Calculated properties

At the PBEsol level, the (100) surface of Ni₈P in I4/mmm (10.9 Å thin film) shows a γ_surf of 2.64 J m⁻². At the MACE-MPA-0 (machine-learned potential) level, the (110) surface of PdRuYLa in F4̄3m (4.9 Å thin film) shows a γ_surf of 0.72 J m⁻². According to HSEsol, the (110) surface of LaMg₈ in I4/mmm (20.3 Å thin film) (remark: doubtful: it includes the strain energy of another functional's geometry) has a γ_surf of 0.81 J m⁻². According to HSE06, the (001) surface of Ga₂Co in Cmcm (17.2 Å thin film) (remark: doubtful: it includes the strain energy of another functional's geometry) has a γ_surf of 1.44 J m⁻². According to LDA, the (10-10) surface of Mg2Tl in P-62m (7.0 Å film) (remark: doubtful: it includes the strain energy of another functional's geometry) has a γ_surf of 0.67 J m⁻². At the MACE-MPA-0 (machine-learned potential) level, the (010) surface of V₃B₄ in Immm (7.5 Å thin film) shows a γ_surf of 3.97 J m⁻². At the r²SCAN+rVV10 level, the (101̄0) surface of IrRu in P3̄m1 (7.0 Å thin film) (remark: doubtful: it includes the strain energy of another functional's geometry) shows a γ_surf of 3.26 J m⁻². At the MACE-MPA-0 (machine-learned potential) level, the (100) surface of AlZnNO in Pca2₁ (8.2 Å thin film) shows a γ_surf of 1.47 J m⁻². At the PBEsol level, the (001) surface of hafnium disulfide (HfS₂) in Fd3̄m (5.1 Å thin film) shows a γ_surf of 0.60 J m⁻². At the PET-OMAD-S (machine-learned potential) level, the (010) surface of Tl₃ClBr₂ in Immm (13.0 Å thin film) shows a γ_surf of 0.07 J m⁻². According to HSE06, the (001) surface of potassium nitrite (KNO₂) in P2₁/c (16.8 Å thin film) has a γ_surf of 0.10 J m⁻². At the PBEsol level, the (100) surface of Cu₄Au₃Rh in C2/m (6.0 Å thin film) shows a γ_surf of 1.72 J m⁻².